| Crystal | System | Method | Remark | Result |
|---|---|---|---|---|
| TiN(100) (clean surface) | reaction [C8H17O3P]H* + MoCl5 → [C8H17O3P]MoCl4* + HCl at a full inhibitor layer of octylphosphonic acid (bound by OctPO3H2 → PC8H18O3* + ½ H2; 5.0 per nm²), A = 1.78 nm² per cell | rev-vdW-DF2//r²SCAN+rVV10 | not checked against measurements; a higher saddle may lie on the way; the adsorbed precursor is ionized, so this holds only at about one per cell | barrier height measured from the adsorbed state 1.83 eV |
| amorphous HfO2 surface bearing 6.7 OH groups per nm² | reaction O-H* + HfCl4 → O-HfCl3* + HCl at a full inhibitor layer of imidazole (bound by imidazole + OH* → C3H3N2* + H2O; 3.3 per nm²), 10 Pa gas pressure, 1.19 nm² cell | transition-state theory on r²SCAN+rVV10 | not checked against measurements; an unconfirmed saddle; one patch of a glass that a learned potential made; the separated products may be too high; with estimated vibrations | lg(r_net / s⁻¹) per site, competing pathways excluded, T = 150 °C -0.1; lg(r_net / s⁻¹) per site, competing pathways excluded, T = 250 °C 2.4; lg(r_net / s⁻¹) per site, competing pathways excluded, T = 350 °C 3.8 |
| clean (111) surface of rhodium | bis(ethylcyclopentadienyl)ruthenium adsorbed on a full inhibitor layer of aniline (bound by aniline → C6H6N* + ½ H2; 3.0 per nm²), less one molecule per cell,, 10 Pa gas pressure, 0.99 nm² cell | transition-state theory on r²SCAN+rVV10 | not checked against measurements; r2SCAN+rVV10's magnetism here may be an artefact; with estimated vibrations | log10 of the equilibrium site occupancy (fraction of sites) by the intact molecule at 250 °C, neglecting reactions -3.9 |
| Si(110), with one H on each top Si atom | Si3H8 adsorbed, 1.25 nm² cell | rev-vdW-DF2//r²SCAN+rVV10 | not checked against measurements | adsorption energy of the intact molecule, negative when bound -0.36 eV |